We ran HSE06+SOC on MgS0.9375Se0.0625/Hg0.3125Zn0.6875Se on GaAs(001) and found that its E$_c$(second layer) - E$_c$(first layer) is -1.38 eV, its E$_v$(first layer) - E$_v$(second layer) is -1.71 eV, its calculated energy gap of the first layer is 4.35 eV and its calculated energy gap of the second layer is 1.26 eV.
When InAs/In0.125Al0.875Sb on InAs(110) is calculated with HSE06+SOC, the E$_c$(second layer) - E$_c$(first layer) is 1.25 eV, the E$_v$(first layer) - E$_v$(second layer) is -0.382 eV, the calculated energy gap of the first layer is 0.300 eV and the calculated energy gap of the second layer is 1.16 eV.
When the interface of Al$_{0.875}$Ga$_{0.125}$As$_{0.25}$P$_{0.6875}$Sb$_{0.0625}$ with AlP$_{0.9375}$Sb$_{0.0625}$ grown on AlAs$_{0.4375}$P$_{0.5625}$(001) is calculated with HSE06+SOC, the E$_c$(second layer) - E$_c$(first layer) is -0.176 eV, the E$_v$(first layer) - E$_v$(second layer) is 0.111 eV, the calculated energy gap of the first layer is 1.89 eV and the calculated energy gap of the second layer is 1.83 eV.
We ran HSE06+SOC on the interface of Al$_{0.625}$Ga$_{0.375}$N with In$_{0.3125}$Al$_{0.6875}$N grown on GaN(0001) and found that its E$_c$(second layer) - E$_c$(first layer) is -0.978 eV, its calculated energy gap of the first layer is 4.31 eV and its calculated energy gap of the second layer is 2.91 eV.
When the interface of SrSnO$_3$ with PbZr$_{0.75}$Sn$_{0.25}$O$_3$ grown on PrScO$_3$(001) is calculated with a dielectric-dependent hybrid+SOC (remark: this method failed a lab check: barrier for electrons), the E$_c$(second layer) - E$_c$(first layer) is 0.0189 eV.
When the interface of Si$_{0.4375}$Ge$_{0.5625}$ with Si$_{0.4375}$Ge$_{0.4375}$Sn$_{0.125}$ grown on Si$_{0.4375}$Ge$_{0.5625}$(001) is calculated with HSE06+SOC, the E$_c$(second layer) - E$_c$(first layer) is -0.0241 eV, the E$_v$(first layer) - E$_v$(second layer) is -0.309 eV, the calculated energy gap of the first layer is 0.958 eV and the calculated energy gap of the second layer is 0.625 eV.
When GaAs0.375Sb0.625/Al0.5Ga0.5As0.4375Sb0.5625 on InP(001) is calculated with HSE06+SOC, the E$_c$(second layer) - E$_c$(first layer) is 0.446 eV, the E$_v$(first layer) - E$_v$(second layer) is 0.294 eV, the calculated energy gap of the first layer is 0.648 eV and the calculated energy gap of the second layer is 1.39 eV.
We ran HSE06+SOC on the interface of AlP with AlAs$_{0.5}$P$_{0.5}$ grown on AlAs$_{0.5}$P$_{0.5}$(001) and found that its E$_c$(second layer) - E$_c$(first layer) is 0.222 eV, its E$_v$(first layer) - E$_v$(second layer) is -0.215 eV, its calculated energy gap of the first layer is 2.05 eV and its calculated energy gap of the second layer is 2.06 eV.
We ran HSE06+SOC on the interface of InAs$_{0.5}$P$_{0.5}$ with In$_{0.4375}$Al$_{0.4375}$Ga$_{0.125}$As$_{0.875}$P$_{0.125}$ grown on InP(001) and found that its E$_c$(second layer) - E$_c$(first layer) is 0.427 eV, its E$_v$(first layer) - E$_v$(second layer) is 0.125 eV, its calculated energy gap of the first layer is 0.834 eV and its calculated energy gap of the second layer is 1.39 eV.
When In0.4375Al0.25Ga0.3125As0.5P0.5/In0.4375Al0.5625As0.8125P0.1875 on InP(001) is calculated with HSE06+SOC, the E$_c$(second layer) - E$_c$(first layer) is 0.185 eV, the E$_v$(first layer) - E$_v$(second layer) is 0.0788 eV, the calculated energy gap of the first layer is 1.37 eV and the calculated energy gap of the second layer is 1.63 eV.
When the interface of GaAs$_{0.75}$Sb$_{0.25}$ with In$_{0.125}$Al$_{0.125}$Ga$_{0.75}$As$_{0.8125}$Sb$_{0.1875}$ grown on GaAs(001) is calculated with HSE06+SOC, the E$_c$(second layer) - E$_c$(first layer) is 0.0165 eV, the E$_v$(first layer) - E$_v$(second layer) is 0.113 eV, the calculated energy gap of the first layer is 0.941 eV and the calculated energy gap of the second layer is 1.07 eV.
We ran HSE06+SOC on Ge/Si0.4375Ge0.5625 on Si(001) and found that its E$_c$(second layer) - E$_c$(first layer) is -0.195 eV, its E$_v$(first layer) - E$_v$(second layer) is 0.473 eV, its calculated energy gap of the first layer is 0.455 eV and its calculated energy gap of the second layer is 0.733 eV.
When the interface of Si with Ge grown on Si$_{0.75}$Ge$_{0.25}$(110) is calculated with HSE06+SOC, the E$_c$(second layer) - E$_c$(first layer) is 0.338 eV, the E$_v$(first layer) - E$_v$(second layer) is -0.958 eV, the calculated energy gap of the first layer is 1.05 eV and the calculated energy gap of the second layer is 0.432 eV. In the lab, the interface of Si with Ge shows a conduction band offset of 0.222 eV (in size, 298 K, n-Ge on p-Si heterojunction, capacitance-voltage) and a valence band offset of 0.81 eV (Ge's edge is the higher, strained Ge on (001) Si).
We ran HSE06+SOC on Si/Si0.3125Ge0.6875 on Si0.75Ge0.25(001) and found that its E$_c$(second layer) - E$_c$(first layer) is 0.401 eV, its E$_v$(first layer) - E$_v$(second layer) is -0.592 eV, its calculated energy gap of the first layer is 0.961 eV and its calculated energy gap of the second layer is 0.771 eV.
When the interface of SrSnO$_3$ with BiGaO$_3$ grown on KSbO$_3$(001) is calculated with a dielectric-dependent hybrid+SOC (remark: this method failed a lab check: barrier for electrons), the E$_c$(second layer) - E$_c$(first layer) is 0.203 eV.
When the interface of Ge with Si$_{0.96875}$Sn$_{0.03125}$ grown on Si$_{0.3125}$Ge$_{0.6875}$(001) is calculated with HSE06+SOC, the E$_c$(second layer) - E$_c$(first layer) is -0.647 eV, the E$_v$(first layer) - E$_v$(second layer) is 0.649 eV, the calculated energy gap of the first layer is 0.699 eV and the calculated energy gap of the second layer is 0.701 eV.